DFT results

| Compound | System | Method | Remark | Net spin moment (charge state +3) [μB] | Length of the H atom's shortest bond, to O (charge state +3) [Å] | Intrinsic atomic orbital (IAO) charge of the H atom (charge state +3) [e] |
|---|---|---|---|---|---|---|
| V_O + H near the interface of a-Al2O3 on a-InGaZnO4 | 0.4 Å deep in a-Al2O3, measured from interface 2 | HSE06 | one site in one model; the passivant doesn't stay bonded at the defect | 0.00 | 0.966 | 0.39 |